Simulation summary

Sc4OsCu2Ga (space group R-3m, No. 166) was studied in DFT-r2SCAN, where its unscreened free-electron (Drude) plasma energy equals 3.94 eV, its minimum Drude plasma frequency over polarization directions equals 3.52 eV, its lowest bulk plasmon energy equals 13.57 eV, its αs (opaque sample) equals 46 %, its luminous transmittance T_lum for a 10 nm thin film equals 31 % and its hyperbolic bandwidth equals 0.00 eV.
Within DFT-r2SCAN, Y12Cu6In (space group Im-3, No. 204) is found to have an unscreened free-electron (Drude) plasma energy of 1.54 eV, a lowest bulk plasmon energy of 6.76 eV, a localized surface plasmon resonance quality factor −ε1/ε2 at 633 nm of 0.17, an αs (opaque sample) of 43 %, a luminous transmittance T_lum for a 10 nm thin film of 30 % and a mean imaginary part of the interband dielectric function from 800 to 2500 nm of 41.